Calculated properties

heavily germanium-doped InN (P63mc, 6.25% of the indium replaced, 2.0×10²¹ dopant atoms/cm³), periodically repeated neutral dopants, lattice constants fixed at the undoped r2SCAN values, no SOC by TASK on r2SCAN geometries (remark: not checked against measurements) => shift of the lowest VBM sublevel (doped − undoped) -0.606 eV, spectral weight carried by the lowest component of the split valence band maximum 8 %, doping shift ΔE_v of the second-lowest-energy component of the split VB edge -0.044 eV, spectral weight of the second-lowest sublevel of the split valence band edge 84 %
cubic BN (F-43m) with a 1.56% Cd fraction on the B sublattice (1.3×10²¹ cm⁻³), periodically repeated neutral dopants, lattice constants fixed at the undoped r2SCAN values, no SOC by LAK on r2SCAN geometries (remark: not checked against measurements; the valence band edge is ill-defined) => doping-induced valence-band-edge shift ΔE_v for the lowest split component (majority spin) -0.222 eV, majority-spin spectral weight of the lowest VBM sublevel 71 %, dopant-induced shift ΔE of the second-lowest sublevel of the majority-spin valence-band edge 0.580 eV, majority-spin spectral weight of the second-lowest level of the split valence band edge 24 %
InAlP2 (P-4m2) doped with carbon to 3.4×10²⁰ cm⁻³ (3.12% of the indium sites), chemically ordered alloy, supercell of neutral dopants, lattice constants from undoped r2SCAN, m dopant site, SOC not included by LAK on r2SCAN geometries (remark: not checked against measurements; another form is close in energy, and other methods may prefer it) => ΔE on doping, lowest split VBM level (minority spin) -0.102 eV, minority-spin spectral weight of the lowest VBM sublevel 21 %, dopant-induced shift ΔE of the second-lowest sublevel of the minority-spin valence-band edge 0.003 eV, spectral weight of the second-lowest-energy component of the split valence band maximum in the minority-spin channel 47 %, third-lowest split VBM level, shift on doping, minority spin 0.145 eV, minority-spin spectral-weight fraction of the third-lowest VBM-derived level 24 %
Zn-doped 4H-SiC (P6₃mc, 1.3×10²¹ cm⁻³, 2.78% of Si sites substituted), neutral dopant in a periodic supercell, hexagonal site with 4 C neighbors, undoped r2SCAN lattice parameters, 3m site symmetry, without SOC by r²SCAN (remark: not checked against measurements; another form is close in energy, and other methods may prefer it; the valence band edge is ill-defined) => doping-induced valence-band-edge shift ΔE_v for the lowest split component (majority spin) -0.291 eV, majority-spin spectral weight of the lowest VBM sublevel 34 %, dopant-induced shift ΔE of the second-lowest sublevel of the majority-spin valence-band edge 0.187 eV, majority-spin spectral weight of the second-lowest level of the split valence band edge 63 %
heavily doped AlP (F-43m) with 3.12% substitution of P by Ge ([Ge] = 7.6×10²⁰ cm⁻³), non-SOC calculation, ordered array of charge-neutral dopants, undoped r2SCAN cell parameters, dopant point group -43m by HSE06 on r2SCAN geometries (remark: not checked against measurements; another form is close in energy, and other methods may prefer it; its carriers are neither clearly free nor bound; the valence band edge is ill-defined) => ΔE on doping, lowest split VBM level (minority spin) -0.229 eV, minority-spin spectral weight of the lowest VBM sublevel 54 %, dopant-induced shift ΔE of the second-lowest sublevel of the minority-spin valence-band edge 0.531 eV, spectral weight of the second-lowest-energy component of the split valence band maximum in the minority-spin channel 45 %
2H-MoS2 (P63/mmc) with Os on 4.17% of the Mo sites (7.7×10²⁰ cm⁻³), bulk layered crystal, periodic array of neutral dopants, at the undoped r2SCAN+rVV10 lattice, site symmetry mm2, no spin-orbit coupling by r2SCAN on r2SCAN+rVV10 geometries (remark: not checked against measurements) => shift of the lowest VBM sublevel (doped − undoped) -0.074 eV, spectral weight carried by the lowest component of the split valence band maximum 86 %, doping shift ΔE_v of the second-lowest-energy component of the split VB edge 0.194 eV, spectral weight of the second-lowest sublevel of the split valence band edge 11 %
3C-SiC:Mn (F-43m, [Mn] = 1.5×10²¹ cm⁻³, 3.12% of Si sites), periodically repeated neutral dopants, lattice constants fixed at the undoped r2SCAN values, no SOC by r²SCAN (remark: not checked against measurements) => doping-induced valence-band-edge shift ΔE_v for the lowest split component (majority spin) -0.182 eV, majority-spin spectral weight of the lowest VBM sublevel 82 %, dopant-induced shift ΔE of the second-lowest sublevel of the majority-spin valence-band edge 1.349 eV, majority-spin spectral weight of the second-lowest level of the split valence band edge 10 %
heavily doped BAs (F-43m) with 1.56% substitution of B by Mg ([Mg] = 5.7×10²⁰ cm⁻³), periodically repeated neutral dopants, lattice constants fixed at the undoped r2SCAN values, no SOC by r²SCAN (remark: not checked against measurements) => shift of the lowest VBM sublevel (doped − undoped) -0.534 eV, spectral weight carried by the lowest component of the split valence band maximum 19 %, doping shift ΔE_v of the second-lowest-energy component of the split VB edge 0.177 eV, spectral weight of the second-lowest sublevel of the split valence band edge 78 %
lanthanum-doped β-Ga2O3 (C2/m) at a doping level of 6.3×10²⁰ cm⁻³ (1.67% of the gallium sites), neutral impurity under periodic boundary conditions, site surrounded by 6 O, cell held at the undoped r2SCAN lattice, without spin-orbit coupling by TASK on r2SCAN geometries (remark: not checked against measurements) => shift of the lowest VBM sublevel (doped − undoped) -0.135 eV, spectral weight carried by the lowest component of the split valence band maximum 9 %, doping shift ΔE_v of the second-lowest-energy component of the split VB edge 0.013 eV, spectral weight of the second-lowest sublevel of the split valence band edge 86 %
SiGe (F-43m) at 6.25% Mn occupancy of the Si site (1.5×10²¹ Mn atoms per cm³), neutral dopants arranged periodically in an ordered alloy, fixed undoped r2SCAN cell, without spin-orbit interaction by TASK on r2SCAN geometries (remark: not checked against measurements; its carriers are neither clearly free nor bound; the valence band edge is ill-defined) => doping-induced valence-band-edge shift ΔE_v for the lowest split component (majority spin) -0.713 eV, majority-spin spectral weight of the lowest VBM sublevel 33 %, dopant-induced shift ΔE of the second-lowest sublevel of the majority-spin valence-band edge 0.763 eV, majority-spin spectral weight of the second-lowest level of the split valence band edge 62 %
In2O3 (Ia-3) doped on In sites at an atomic ratio P/(P + In) = 6.25% (1.9×10²¹ cm⁻³), charge-neutral periodic doping, site bonded to 6 oxygen atoms, cell fixed to the undoped r2SCAN lattice, dopant site symmetry 2, no spin-orbit interaction by r²SCAN (remark: not checked against measurements; the host is distorted throughout the cell) => shift of the lowest VBM sublevel (doped − undoped) -0.392 eV, spectral weight carried by the lowest component of the split valence band maximum 21 %, doping shift ΔE_v of the second-lowest-energy component of the split VB edge -0.220 eV, spectral weight of the second-lowest sublevel of the split valence band edge 18 %, third-lowest valence band edge sublevel shift on doping -0.044 eV, spectral weight of the third-lowest split valence-band-edge level 17 %
Se-substituted β-Ga2O3 (C2/m, Se on O sites, Se/(Se+O) = 5.56 at.%, 3.2×10²¹ cm⁻³), periodic neutral dopants, site beside 3 Ga (1 of them tetrahedral), r2SCAN lattice of the undoped material, SOC not included by HSE06 on r2SCAN geometries (remark: not checked against measurements; the valence band edge is ill-defined) => shift of the lowest VBM sublevel (doped − undoped) -0.215 eV, spectral weight carried by the lowest component of the split valence band maximum 62 %, doping shift ΔE_v of the second-lowest-energy component of the split VB edge 1.291 eV, spectral weight of the second-lowest sublevel of the split valence band edge 21 %